First-principles data

AbA AbA-stacked WSSe bilayer with the lower layer ordered S-W-Se and the upper layer Se-W-S, from the bottom, vertical pressure P_z = 2 GPa, site labels in bottom-up order, uppercase anions
functional: r²SCAN+rVV10
remark: not checked against measurements
generalized stacking fault energy (enthalpy) relative to AbA BcB: 122.28 meV per unit cell
vdW gap d_vdW (atomic plane to atomic plane): 3.626 Å